compound  symmetry  case  method  result
SnPt2TiCa  I-4m2, no. 119  -  DFT (PBEsol)  near-Fermi-level density of states (DOS, window half-width ≈ 0.2 eV) 0.747 states/eV per atom
CuNiCaSi  P63mc, no. 186  -  DFT (PBEsol)  near-Fermi-level density of states (DOS, window half-width ≈ 0.2 eV) 0.411 states/eV per atom; G_VRH 44.49 GPa; Hill Young's modulus EH 113.0 GPa; elastic tensor component C11 210.3 GPa; elastic tensor component C12 77.02 GPa; elastic tensor component C13 26.61 GPa
YCoIn2  Cmcm  -  DFT-LDA  near-Fermi-level density of states (DOS, window half-width ≈ 0.2 eV) 0.816 states/eV per atom
Si3C2  Cm, no. 8  +1.6% isotropic strain within the (001) plane  r2SCAN+D4  near-Fermi-level density of states (DOS, window half-width ≈ 0.2 eV) 0.140 states/eV per atom
VMo3  Fm-3m  -  r2SCAN meta-GGA  near-Fermi-level density of states (DOS, window half-width ≈ 0.2 eV) 0.508 states/eV per atom; mean Fermi velocity ⟨vF⟩ 6.672 10⁵ m/s; G_VRH 107.7 GPa; Hill Young's modulus EH 283.5 GPa; elastic tensor component C11 460.8 GPa; elastic tensor component C12 155.5 GPa
zinc selenide (ZnSe)  Fm-3m, no. 225  -  r2SCAN meta-GGA  near-Fermi-level density of states (DOS, window half-width ≈ 0.2 eV) 0.269 states/eV per atom; mean Fermi velocity ⟨vF⟩ 4.224 10⁵ m/s; energy relative to zinc blende 321.9 meV/atom
Ru2WNbTa2  Cmmm, no. 65  +3% strain applied along the [001] axis  r2SCAN meta-GGA  near-Fermi-level density of states (DOS, window half-width ≈ 0.2 eV) 0.617 states/eV per atom; strain energy per atom 10.68 meV/atom; uniaxial tensile stress (negative in compression) 7.097 GPa
molybdenum monoarsenide (MoAs)  P-6m2, no. 187  under uniaxial strain of -3% in the [0001] direction, other dimensions fixed  HSEsol+SOC  near-Fermi-level density of states (DOS, window half-width ≈ 0.2 eV) 0.353 states/eV per atom; mean Fermi velocity ⟨vF⟩ 6.582 10⁵ m/s